Calculated properties

Calculations on SrPbTi2S6 (#123) (3 GPa) with DFT (PBEsol) yield a change in cell volume of -3.244 %.

Calculations on 2H-tungsten diselenide (#194) (1.5 GPa) with PBE+D3(BJ) yield a change in cell volume of -2.603 %.

Calculations on ZnAuAlO4 (#160) (16 GPa) with DFT (PBEsol) yield a change in cell volume of -7.210 %.

With DFT (PBE), we obtain for CdZn5O6 (#156) (8 GPa) a change in cell volume of -5.709 %.